We ran r²SCAN on a silicon atom occupying an aluminum lattice site (Si$_{Al}$) (next to 6 Al, 2 Cu and 4 W) in W-Ru-Cu-Al compound W$_{2}$RuCuAl$_{4}$ (Pmm2) (substitution level 1/16) and found that its N(E) within ~0.4 eV of E$_{F}$ is 0.451 states/eV per atom.
When the Ti-Cu-Al compound TiCu$_{2}$Al (Fm$\bar{3}$m) is calculated with LDA, the N(E) within ~0.4 eV of E$_{F}$ is 0.479 states/eV per atom.
We ran HSE on a lead atom occupying a silver lattice site (Pb$_{Ag}$) (6-fold site) in Ba-Ag-Bi compound BaAg$_{2}$Bi$_{2}$ (P$\bar{1}$) (substitution level 1/12) and found that its N(E) within ~0.4 eV of E$_{F}$ is 0.263 states/eV per atom.
When Sb substituting for Ge (3-fold site) in Ca3Ag2Ge4 (C2/m) (1 in 12) is calculated with GAM, the N(E) within ~0.4 eV of E$_{F}$ is 0.379 states/eV per atom.
When IrPt4Ni5 (P4/mmm) is calculated with TASK, the N(E) within ~0.4 eV of E$_{F}$ is 1.093 states/eV per atom, the spin polarisation near the Fermi level is -53.25 % and the highest spin magnetic moment among all atomic sites is 0.971 Bohr magnetons.
When SrNi4In2 (I4/mcm) is calculated with SCAN+rVV10, the N(E) within ~0.4 eV of E$_{F}$ is 0.882 states/eV per atom.
When a platinum atom occupying a tungsten lattice site (Pt$_{W}$) in D019 WIr$_{3}$ (substitution level 1/6) is calculated with GAM, the N(E) within ~0.4 eV of E$_{F}$ is 0.735 states/eV per atom.
We ran r²SCAN on Bi substituting for Sn in Ba2Ir2SnSi (P4mm) (1 in 4) and found that its N(E) within ~0.4 eV of E$_{F}$ is 0.565 states/eV per atom.
We ran HSE on a manganese atom occupying a magnesium lattice site (Mn$_{Mg}$) in Mg-Pd-Zn compound Mg$_{2}$PdZn$_{5}$ (I4/mmm) (substitution level 1/8) and found that its N(E) within ~0.4 eV of E$_{F}$ is 0.274 states/eV per atom, its spin polarisation near the Fermi level is -4.77 % and its highest spin magnetic moment among all atomic sites is 4.336 Bohr magnetons.
We ran HSE on a magnesium atom occupying a zinc lattice site (Mg$_{Zn}$) (9-fold site) in Ba-Zn-Al compound Ba$_{2}$Zn$_{2}$Al (C2/m) (substitution level 1/12) (remark: doubtful: it relaxed to a cell whose proportions differ from the given one's by over 8%) and found that its N(E) within ~0.4 eV of E$_{F}$ is 0.697 states/eV per atom.
When tantalum sulfide (TaS$_{2}$) (R$\bar{3}$m) is calculated with rev-vdW-DF2, the N(E) within ~0.4 eV of E$_{F}$ is 0.462 states/eV per atom.
We ran optB88-vdW on Pb substituting for In in La7In (Fm-3m) (1 in 4) and found that its N(E) within ~0.4 eV of E$_{F}$ is 1.533 states/eV per atom.